When a C atom (bonded to H, 2 C and Mg; one of 5 alike) of intact adsorbed MgCp2 on clean Rh(111) (surface coverage 1.01 nm⁻²) is calculated with r2SCAN+rVV10 (remark: partly dissociated, with a bond stretched by over 18%; at best metastable, as a reacted form is lower), the bond length C-H is 1.08 Å, the shortest bond length C-C is 1.39 Å, the longest bond length C-C is 1.44 Å, the bond length C-Mg is 2.38 Å and the height above the adsorbate-free surface's top heavy atom is 4.2 Å. We ran r²SCAN on the Ru$_{i}$ defect in ordered Ga$_{0.125}$Al$_{0.875}$N in Cm, #8 (atomically ordered alloy) (remark: this charge state isn't settled) and found that its Bader charge of the Ru atom (defect charge 0) is -0.32 e. We ran r2SCAN+rVV10//rev-vdW-DF2 on Si2Cl6 adsorbed on Si-terminated CoSi2(111) precovered with 2.7 Co per nm² (1.12 nm² cell) (remark: the same calculation in rev-vdW-DF2 missed its lab check on clean surfaces; may include the slab's own magnetism) and found that its adsorption energy (negative if bound) is -0.86 eV. We ran transition-state theory on rev-vdW-DF2//r2SCAN+rVV10 on the reaction [C4H9S]* + Ru(tmm)(CO)3 → [C4H9S]Ru(tmm)(CO)2* + CO (Ru(tmm)(CO)3 = tricarbonyl(trimethylenemethane)ruthenium) at a full inhibitor layer of butanethiol (bound by BuSH → C4H9S* + ½ H2; 5.4 per nm²), less one molecule per cell, on bare Pt(111) (1.67 nm² cell, gas at 10 Pa) (remark: not checked against measurements; from a constrained structure, not a true saddle; the true top may be higher; with estimated vibrations) and found that its log10 of the rate constant of the reaction from the adsorbed state in s⁻¹ (250 °C) is -13.6. We ran HSE06-D3(BJ)//r2SCAN+rVV10 on the etch step (*O)3Si(CH3) + H2O(g) → (*O)2Si(CH3)(OH) + *OH (H2O breaking the Si-O back bond) on α-cristobalite SiO2(101) with 4.9 Si-CH3 per nm² (1.63 nm² supercell) (remark: r2SCAN+rVV10 missed its lab check on barriers; a lower path may exist) and found that its activation barrier (from the adsorbed state) is 1.85 eV, its transition-state energy (relative to the separated reactants) is 1.52 eV, its reverse barrier is 0.44 eV and its overall barrier (largest rise from any state to a later one) is 1.85 eV. When an O atom (bonded to 1 In, 1 Ga and 2 Zn at 1.90 to 2.13 Å) in amorphous InGaZnO$_4$ with a low mass density of 5.24 g cm⁻³ (pristine structure from quench run 4) is calculated with r2SCAN with semicore states (remark: such values missed their lab check; a learned potential made the glass), the quadrupole coupling C_Q of ¹⁷O is 1.73 MHz. We ran rev-vdW-DF2 on r2SCAN+rVV10 geometries on the reaction Si-CH3 + HF → Si-F + CH4 of one molecule with one Si-CH3 bond in porous organosilicate glass (SiCOH) with a CH3:Si ratio of 2:3 (Si$_{27}$C$_{18}$O$_{45}$H$_{54}$ model) (for one representative 1.83 Å Si–C bond, attacked Si coordinated by 3 O and 1 C, leaving C by 3 H and 1 Si, at 110°, 110° and 112° to the breaking bond) (remark: not checked against measurements; the glass is a bond-switching model) and found that its energy of the molecule beside the bond before it reacts (relative to the free gas and the empty glass) is -0.41 eV. When the gas-phase reaction ScCl3 → ScCl2 + Cl is calculated with a collision-limit estimate on r2SCAN-D4//PBE0-D3(BJ) (remark: not checked against measurements), the log10 of an upper bound on the high-pressure rate constant in s⁻¹ (200 °C) is -38.5, the log10 of an upper bound on the high-pressure rate constant in s⁻¹ (300 °C) is -28.8 and the log10 of an upper bound on the high-pressure rate constant in s⁻¹ (400 °C) is -22.0. When an Al atom (bonded to 2 C and Cl, and to O of the surface) of intact adsorbed AlMe2Cl on amorphous Al$_2$O$_3$ bearing 7.2 OH groups per square nanometer (surface coverage 0.90 nm⁻²) is calculated with PBEsol ΔSCF on r2SCAN+rVV10 geometries (remark: not checked against measurements; one small patch, and a learned potential made the glass; the surface is metastable, as it has a lower form; a bond of the surface opens), the core-level Al 2p3/2 binding-energy shift (relative to Al bonded to 2 C and Cl in gaseous AlMe2Cl) is -2.05 eV. When the Na$_{i}$ defect in Ti$_5$Si$_3$ in P6$_3$/mcm, #193 is calculated with PBEsol on r2SCAN geometries (remark: not checked against measurements), the solution energy (against bulk Na) is 3.65 eV. When an isolated neutral He–Mn atom pair (lowest-energy electronic state found) is calculated with scalar-relativistic r2SCAN, the highest occupied orbital energy (3.25 Å apart) is -4.49 eV. When a C atom (bonded to 3 H and C) of intact adsorbed MeCHO on clean Cu(111) (surface coverage 1.14 nm⁻²) is calculated with r2SCAN ΔSCF on r2SCAN+rVV10 geometries (remark: not checked against measurements), the initial-state part of the C 1s shift (relative to C bonded to 3 H and C in gaseous MeCHO, after adding the adsorbate-free surface's work function) is 1.42 eV.